{"formula": "hexagonal strontium(0001) grown on rhombohedral PtCoO2(0001)", "xc": "r²SCAN+rVV10", "work of separation [J/m²]": 4.62, "shortest distance across [Å]": 2.23, "contact potential [eV]": -5.10}
{"formula": "cubic zinc sulfide (110)/cubic NbRuSb(110)", "xc": "r²SCAN+rVV10 with HSE06 band edges", "valence offset (film less substrate) [eV]": -1.73, "conduction offset (film less substrate) [eV]": 0.68}